With WC, we obtain for a neutral missing Mo atom (v_{Mo}) in Mo₂TaTiSi₈ (C222, no. 21) (simulation box of 24 atoms) a DOS near E_F (about ±0.4 eV) of 0.334 states/eV per atom.
Calculations on F substituting for O (F_{O}) (6-fold site) in RuTiSr₂O₆ (I4/m, no. 87) (16.7% F substitution) with LAK (remark: doubtful) yield a DOS near E_F (about ±0.4 eV) of 0.129 states/eV per atom and a spin polarization P close to the Fermi level of -88.73 %.
Calculations on a neutral missing As atom (v_{As}) in lautite (CuAsS) (Pnma, no. 62) (simulation box of 24 atoms) with optB88-vdW yield a DOS near E_F (about ±0.4 eV) of 0.283 states/eV per atom.
With GGA-PBEsol, we obtain for a neutral missing Se atom (v_{Se}) in pyrite-type OsSe₂ (simulation box of 24 atoms) a DOS near E_F (about ±0.4 eV) of 0.272 states/eV per atom.